YMo6S8 (R-3) by LAK → calculated E<sub>g</sub> 0.00 eV; vs measured: band gap = 0 eV (a metal, no gap)
monoclinic Ag<sub>2</sub>O<sub>2</sub>Pb (C2/c) by SevenNet-l3i5 (machine-learned potential) → heat of formation -0.54 eV per atom
tetragonal Al<sub>2</sub>LuO<sub>6</sub>Y (I-42m), P = 10 GPa by PBE0@PBE → calculated E<sub>g</sub> 6.37 eV
orthorhombic Fe<sub>4</sub>Ni (Fmmm), (001) plane strained biaxially by +2% by DFT-r2SCAN → D(E) averaged from about 0.2 eV below to about 0.2 eV above E<sub>F</sub> 0.727 states/eV per atom, spin polarization near the Fermi level -65.46 %, largest local spin magnetic moment μ<sub>spin</sub> 2.751 μ_B
trigonal Al<sub>2</sub>TaTi (P3m1), (0001) plane strained biaxially by +1.2% by SevenNet-l3i5 (machine-learned potential) → E<sub>strain</sub> 1.595 meV/atom, half-trace of the in-plane stress tensor (compression negative) 1.250 GPa
orthorhombic ordered TiGa<sub>0.25</sub>Al<sub>0.75</sub> (Pmmm) by DFT-PBE (remark: without LO-TO splitting) → maximum zone-center phonon frequency (no LO-TO splitting) 327 cm^-1
tetragonal AlO<sub>4</sub>V (I-4m2) by GW (G0W0 from PBE) → calculated lowest direct bandgap 1.870 eV
tetragonal BiNbO<sub>6</sub>Pb<sub>2</sub> (P4/mmm) by DFT-PBE → atomic volume 15.6 Å³/atom